Computed values

compound  space group  theory  spin-splitting energy ΔE (VB) [meV]  linear-in-k valence-band spin-splitting parameter [eV Å]  conduction band spin-splitting energy [meV]  linear spin-splitting coefficient of the conduction band [eV Å]
C4H6Cl4Cu4N4  P2_1/c, monoclinic  r2SCAN + spin-orbit coupling  0.00  0.00  0.00  0.00